First-principles data

one Si atom on free-standing monolayer h-BN with a mono-H-terminated tetravacancy (one N and its three neighbours removed, 6 terminated rim atoms) by r2SCAN+rVV10 (remark: barely checked against measurements) -> E(host) + E(free atom) − E(host + atom) at the lowest-energy site 0.93 eV, change in adsorption energy from the pristine sheet to the deepest site, negative if more strongly bound -0.19 eV
cubic Mo (molybdenum) in #229, Si_Mo-O_i pair, supercell size: 108 sites by RPBE on rescaled r2SCAN geometries (remark: not checked against measurements; the interaction reaches far, so further shells and periodic images may matter) -> maximum binding energy among the configurations examined (attraction positive) 0.791 eV
hexagonal Ru (ruthenium) in #194, Cu_Ru-H_i pair, supercell of 96 sites, pair distance 3.28 Å, 3 shared host neighbours, H with 6 neighbouring Ru by r²SCAN (remark: not checked against measurements) -> pair binding energy (positive when binding is favorable) 0.043 eV
one Cl atom on unsupported pristine monolayer WSe<sub>2</sub> in the 1H phase by HSE06-D3(BJ) on r2SCAN+rVV10 geometries (remark: barely checked against measurements) -> E(host) + E(free atom) − E(host + atom) at the lowest-energy site 0.93 eV, E(adsorbed) − E(sheet) − ½E(Cl<sub>2</sub>), deepest site 0.38 eV
Re/1T-TiS<sub>2</sub> monolayer with one upper-face S monovacancy (one Re atom, no substrate) by HSE06+rVV10 on r2SCAN+rVV10 geometries (remark: the same calculation in r2SCAN+rVV10 missed its lab check) -> depth of the deepest binding site below the free-atom energy (positive if bound) 5.16 eV, relative energy of the permeation transition state (reference: isolated atom) -3.54 eV, lowest-energy-site energy with respect to an adatom on the pristine monolayer -0.87 eV, energy difference between the penetration transition state and an adatom on the pristine sheet, positive if the transition state is higher 0.75 eV
Al in Fm-3m, Ru-F pair (Ru on Al's site and F off-centre on a vacant Al site), 108-site supercell by PBEsol on rescaled r2SCAN geometries (remark: the same calculation in r2SCAN missed its lab check on indium's pairs in Cu and Ag; may include binding to the vacancy beside F; may not be converged with the k-mesh) -> maximum binding energy among the configurations examined (attraction positive) 0.121 eV
cubic Cu (copper) in #225, Mn_Cu–Mn_Cu defect pair, supercell size: 108 sites by r²SCAN (remark: this method missed its lab check on indium's pairs in Cu and Ag) -> maximum binding energy among the configurations examined (attraction positive) 0.040 eV
cubic W (tungsten) in #229, C-O interstitial pair, supercell of 108 sites, pair distance 3.63 Å, 1 shared host neighbour, C with 6 and O with 4 neighbouring W by RPBE on rescaled r2SCAN geometries (remark: not checked against measurements; the interaction reaches far, so further shells and periodic images may matter) -> pair binding energy (positive when binding is favorable) 0.282 eV
Co in Fm-3m, Mn-C pair (Mn on Co's site and interstitial C), 108-site supercell, 3.06 Å apart, sharing 3 host neighbours, C beside 6 Co by RPBE on rescaled r2SCAN geometries (remark: not checked against measurements) -> pair binding energy (positive when binding is favorable) 0.054 eV
orthorhombic NiSi (nickel monosilicide) in #62, Al_Si–C_Ni pair with C off-center, MnP-type, 96-site supercell, r = 4.13 Å (lattice-site spacing 3.48 Å), sharing 1 host neighbour(s), C environment 4 Si, 1 Ni by PBEsol on rescaled r2SCAN geometries (remark: not checked against measurements; may include binding to the vacancy beside C; the interaction reaches far, so further shells and periodic images may matter) -> pair binding energy (positive when binding is favorable) 0.080 eV
lone scandium atom on a free-standing one-layer 1T-HfS<sub>2</sub> membrane with two S vacancies, one in each face and as near each other as possible by rev-vdW-DF2 on r2SCAN+rVV10 geometries (remark: the same calculation in r2SCAN+rVV10 missed its lab check; a site away from the opening is lower) -> depth of the deepest binding site below the free-atom energy (positive if bound) 4.60 eV, lowest-energy-site energy with respect to an adatom on the pristine monolayer -0.20 eV
one potassium atom on free-standing monolayer 1H-MoSe<sub>2</sub> with a vacancy of one molybdenum and three of its selenium neighbours (cut from the upper face) by rev-vdW-DF2 on r2SCAN+rVV10 geometries (remark: the same calculation in r2SCAN+rVV10 missed its lab check) -> depth of the deepest binding site below the free-atom energy (positive if bound) 2.45 eV, relative energy of the permeation transition state (reference: isolated atom) 0.11 eV, lowest-energy-site energy with respect to an adatom on the pristine monolayer -1.18 eV, energy difference between the penetration transition state and an adatom on the pristine sheet, positive if the transition state is higher 1.38 eV